C7H5BrN2 [P21/c] / r²SCAN+rVV10 / theoretical minimum direct band gap: 3.24 eV
Ag₂BiZnF₈ [P2/m] / hybrid DFT (HSE06) / theoretical minimum direct band gap: 0.58 eV / theoretical E_g^SOC: 0.45 eV
LiNbCl₆ [R-3] / hybrid DFT (HSE06) / theoretical minimum direct band gap: 3.24 eV / theoretical E_g^SOC: 3.10 eV
Er(IO₃)₃·2H₂O [P-1] / hybrid DFT (HSE06) (remark: 4f levels left out) / theoretical minimum direct band gap: 5.23 eV / theoretical E_g^SOC: 5.13 eV / theoretical direct gap E_g,dir with spin-orbit coupling included: 5.17 eV
Cs₄V₂Se₇ [C2/m] / hybrid DFT (HSE06) / theoretical minimum direct band gap: 1.45 eV / theoretical E_g^SOC: 1.43 eV
Li₃MnO₂F₂ [Cmmm] / r²SCAN+U / theoretical minimum direct band gap: 3.20 eV
Li₂NiMn₂O₆ [Cmce] / hybrid DFT (HSE06) / theoretical minimum direct band gap: 3.31 eV
Li₄CoMnO₆ [C2] / r²SCAN+U / theoretical minimum direct band gap: 1.81 eV
C₉H₁₃N₄NdO₉ [P-1] / hybrid DFT (HSE06) (remark: 4f levels left out) / theoretical minimum direct band gap: 4.10 eV
BiSnTaO6 [P-31c] / hybrid DFT (HSE06) / theoretical minimum direct band gap: 3.27 eV / theoretical E_g^SOC: 3.02 eV / theoretical direct gap E_g,dir with spin-orbit coupling included: 3.02 eV
Mg3Fe3(AsO4)4 [P21/c] / hybrid DFT (HSE06) / theoretical minimum direct band gap: 2.81 eV
BaSrHfZrO6 [P21] / hybrid DFT (HSE06) / theoretical minimum direct band gap: 5.21 eV / theoretical E_g^SOC: 5.18 eV / theoretical direct gap E_g,dir with spin-orbit coupling included: 5.19 eV